Simulation summary

We ran r2SCAN+rVV10 on a wurtzite AlN(0001) capacitor with B-terminated ZrB2(0001) electrodes under short-circuit boundary conditions (8 cation planes thick, AlB2-type ZrB2 strained to fit the film, abrupt single-domain model, at the interface that the polarization points away from) (remark: not checked against measurements) and found that its area-normalised count of contacts from film nitrogen to electrode boron is 12.0 per nm², its shortest N(film)–B(electrode) distance is 1.61 Å and its mean contact distance d(N_film–B_electrode) is 1.61 Å.